Simulation summary

r2SCAN+rVV10 predicts that S4SeSnTa2 (P21/c, No. 14) has a net magnetization of 0.00 Bohr magnetons per atom.
DFT (PBEsol) predicts that Ba2PbPd (P21/m, No. 11) has a net magnetization of 0.00 Bohr magnetons per atom.
r2SCAN meta-GGA predicts that Mg2Pt23Ti3 (P4/mmm, No. 123) has a net magnetization of 0.00 Bohr magnetons per atom.
r2SCAN meta-GGA predicts that Sr2Al2C2O (R-3m) has a net magnetization of 0.00 Bohr magnetons per atom.
r2SCAN meta-GGA predicts that AsOYZn (P4/nmm, No. 129) has a net magnetization of 0.00 Bohr magnetons per atom.
r2SCAN+rVV10 predicts that CdSi6Te18Y5 (P321, No. 150) (remark: the magnetic order is undecided) has a net magnetization of 0.03 Bohr magnetons per atom.
r2SCAN meta-GGA predicts that Au3Cu5Te (P4/nmm, No. 129) has a net magnetization of 0.00 Bohr magnetons per atom.
r2SCAN meta-GGA gives C4Tl6Zr5 (P-3m1, No. 164) a net magnetization of 0.00 Bohr magnetons per atom.
r2SCAN meta-GGA predicts that Be2Zr (I41/amd, No. 141) has a net magnetization of 0.00 Bohr magnetons per atom.
r2SCAN meta-GGA gives La2Rh (Pnma, No. 62) a net magnetization of 0.00 Bohr magnetons per atom.
r2SCAN meta-GGA gives Sc3Sn (P63/mmc, No. 194) a net magnetization of 0.59 Bohr magnetons per atom.
r2SCAN meta-GGA predicts that Cu6Ni8Sb5 (I-4, No. 82) has a net magnetization of 0.00 Bohr magnetons per atom.